Computed values

ordered CdS0.25Se0.5Te0.25 (space group P-4m2, tetragonal) by TASK => CBM effective mass 0.15 m₀
Mg4GeSe4S (space group Cm, monoclinic) by hybrid DFT (HSE06) => CBM effective mass 0.14 m₀
Ra2SO (space group Imm2, orthorhombic) by HISS => CBM effective mass 0.29 m₀
Sb2S2Te (space group R-3m, rhombohedral) by HSE06+D3(BJ) => CBM effective mass 0.15 m₀